DFT results

Calculations on CH3CH2I* → CH2CH2I* + H* on Ru(0001) precovered with 2.9 PF3/nm² (slab cell with a surface area of 1.02 nm²) with r²SCAN+rVV10//rev-vdW-DF2 (remark: the same calculation in rev-vdW-DF2 missed its lab check on clean surfaces' barriers; any barrier to entering the layer is left out) yield an energy of the transition state relative to the gas-phase reactant of -0.85 eV. Calculations on the reaction (CH3)2NNH2* → N(CH3)2* + NH2* on Rh(111) precovered with 1.3 hfac per nm² (1.57 nm² cell, hfac: hexafluoroacetylacetonate) with RPBE//rev-vdW-DF2 (remark: any barrier to entering the layer is left out) yield an energy of the transition state relative to the gas-phase reactant of -0.24 eV. With RPBE//rev-vdW-DF2, we obtain for the reaction MoH2(EtCp)2* → MoH2(cyclo[C(CH2CH2)CHCHCHCH])(EtCp)* + H* on Mo(110) precovered with 9.1 NH per nm² (1.75 nm² cell) (remark: the layer has a lower arrangement that the search missed; the program warned about an electronic state; the layer rearranges into a higher form than its reference, and a lower one may exist) an energy of the transition state relative to the gas-phase reactant of 2.51 eV and an energy of the transition state less that on the clean surface, both relative to the gas of 3.66 eV.